First-principles data

a-Al2O3 with 7.2 F/nm², reaction Al* + PMe3(g) → Al(PMe3)* at a top Al atom (originally bonded to 2 O and 2 F), 1.11 nm² cell / ωB97M-V//r2SCAN+rVV10 (remark: not checked against measurements; one patch of a glass that a learned potential made; the surface is metastable, as it has a lower form) / reaction energy of the ligand's uptake -1.59 eV
a-HfO2 with 6.7 F/nm², reaction Hf* + F* + HBr(g) → HfBr* + HF(g) at a top Hf atom (originally bonded to 5 F and 1 O), 1.19 nm² cell / r2SCAN+rVV10 (remark: not checked against measurements; one patch of a glass that a learned potential made; the surface is metastable, as it has a lower form) / reaction energy of the ligand's uptake 0.16 eV